First-principles data

Formula; Symmetry; Theory; Remark; top zone-centre optical mode [cm^-1]
In₂AlBAs₄; Amm2; N12; without LO-TO splitting; 527